Calculated properties

## oxygen interstitial close to the amorphous HfO2/amorphous InGaZn4O7 interface, at a depth of 5.1 Å in amorphous InGaZn4O7 from interface 2, first shell of 2 Ga + 2 Zn for defect charge 0 and 2 Ga + 2 Zn for -2
r²SCAN results
remark: one site in one model; shallow levels aren't counted; the defect moves or rebonds away from this site
stable charge with the Fermi level at the VBM of amorphous InGaZn4O7: 0.00 e
stable charge with the Fermi level at the CBM of amorphous InGaZn4O7: -2 e

## defect complex of N_O and H near the interface of amorphous Al2O3 on amorphous InGaZn4O7, within non-crystalline InGaZn4O7, 2.2 Å from interface no. 1
TASK results
remark: one site in one model; shallow levels aren't counted; the passivant doesn't stay bonded at the defect; includes a wider rearrangement of the stack; a more oxidized form may be more stable; its depth differs with its charge
stable charge with the Fermi level at the VBM of amorphous InGaZn4O7: 6 e
stable charge with the Fermi level at the CBM of amorphous InGaZn4O7: 0.00 e